Ba2AgO3 (space group Immm) by DFT-HSE06 → electronic DOS in a window of about ±0.2 eV centered on the Fermi energy 0.084 states/eV per atom, Voigt–Reuss–Hill shear modulus 39.00 GPa, Young's modulus (Voigt–Reuss–Hill average) 101.3 GPa, Voigt-Reuss-Hill Poisson ratio ν$_{VRH}$ 0.299, isotropic aggregate V$_P$ 4.548 km s⁻¹, transverse acoustic velocity v$_T$ in polycrystalline form 2.436 km s⁻¹
In$_5$Ga$_2$Sb$_5$As$_2$ (space group R3m), under an applied pressure of 3 GPa by r²SCAN-L → calculated band gap 0.00 eV
AuGeP$_2$ (space group I-42d) by DFT-PBEsol → single-crystal elastic constant C33 111.3 GPa, single-crystal elastic constant C44 20.26 GPa, Voigt-Reuss-Hill Poisson ratio ν$_{VRH}$ 0.413
InGa6P7 (space group R3m) by DFT-PBEsol → lowest zone-center optical phonon frequency (negative if imaginary) 39.91 cm⁻¹